Ca2AgGa in Fm-3m by DFT-PBEsol -> elastic tensor component C44 35.75 GPa, Drude ħω_p (rms average over x, y and z) 5.449 eV, product of resistivity and electron mean free path, averaged over directions 11.44 10⁻¹⁶ Ω m², Poisson's ratio (Voigt–Reuss–Hill average) 0.277, polycrystalline P-wave velocity 4.041 km s⁻¹, transverse sound velocity v_t of the polycrystalline aggregate 2.244 km s⁻¹
MgPd2Ga in P6_3/mmc, hexagonal by MACE-MPA-0 (machine-learned potential) -> elastic tensor component C44 28.70 GPa, Poisson's ratio (Voigt–Reuss–Hill average) 0.342, polycrystalline P-wave velocity 4.197 km s⁻¹, transverse sound velocity v_t of the polycrystalline aggregate 2.055 km s⁻¹, Θ_D (elastic) 266.3 K
Zn3TiRh4 in P4/mmm by PET-OMAD-S (machine-learned potential) -> elastic tensor component C44 104.0 GPa, Poisson's ratio (Voigt–Reuss–Hill average) 0.320, polycrystalline P-wave velocity 5.400 km s⁻¹, transverse sound velocity v_t of the polycrystalline aggregate 2.779 km s⁻¹, Θ_D (elastic) 390.8 K
Hf2Se3S in P-3m1 by PET-OMat-S+D3(BJ) (machine-learned potential) -> elastic tensor component C44 15.14 GPa, highest zone-center phonon frequency of the computed cell 288.1 cm-1, mixing energy relative to HfS2 and HfSe2 in the P-3m1 structure 3.576 meV per atom, Poisson's ratio (Voigt–Reuss–Hill average) 0.207
InAlSi2 in P4/mmm, tetragonal by PET-MAD-S 1.6 (machine-learned potential) -> elastic tensor component C44 8.81 GPa, Poisson's ratio (Voigt–Reuss–Hill average) 0.396, polycrystalline P-wave velocity 4.036 km s⁻¹, transverse sound velocity v_t of the polycrystalline aggregate 1.677 km s⁻¹, Θ_D (elastic) 214.0 K
SrZn2Y in Fm-3m by hybrid DFT (HSE06) -> elastic tensor component C44 31.49 GPa, Poisson's ratio (Voigt–Reuss–Hill average) 0.234, polycrystalline P-wave velocity 3.917 km s⁻¹, transverse sound velocity v_t of the polycrystalline aggregate 2.307 km s⁻¹, Θ_D (elastic) 256.2 K
CaIr2SiPb in I4mm by PET-OMAD-S (machine-learned potential) -> elastic tensor component C44 41.78 GPa, Poisson's ratio (Voigt–Reuss–Hill average) 0.295, polycrystalline P-wave velocity 3.816 km s⁻¹, transverse sound velocity v_t of the polycrystalline aggregate 2.059 km s⁻¹, Θ_D (elastic) 254.0 K
YNi3Au2 in P6/mmm, hexagonal by MACE-MPA-0 (machine-learned potential) -> elastic tensor component C44 50.91 GPa, Poisson's ratio (Voigt–Reuss–Hill average) 0.311, polycrystalline P-wave velocity 4.439 km s⁻¹, transverse sound velocity v_t of the polycrystalline aggregate 2.326 km s⁻¹, Θ_D (elastic) 304.5 K